First-principles data

LAK on r2SCAN geometries predicts that an O atom (bonded to 3 In and 1 Zn at 2.00 to 2.42 Å) in amorphous In-Zn-O with In:Zn = 5:1 (defect-free, quenched sample 7) (remark: such values missed their lab check; a learned potential made the glass) has a ¹⁷O quadrupole coupling constant (C_Q) of -3.31 MHz.